Compound, Symmetry, Theory, Energy of mixing from KCl and CsCl in the Fm-3m structure [meV/atom]
CsKCl2, P4/mmm, PET-OMAD-S (machine-learned potential), 36.16